First-principles data

formula & symmetry & case & theory & ΔHf of the defect at EF = E_VBM + Eg/2 in its most favorable growth limit [eV] & E_form (lowest-energy defect site, midgap EF, growth conditions favouring the defect) [eV] \\
\hline
orthorhombic Bi2Se3 & Pnma & Cu on Bi's site & the study of a defect (r2SCAN+rVV10, against HSE06's band edges, with one trapped carrier's self-interaction removed) & 0.79 & 0.79 \\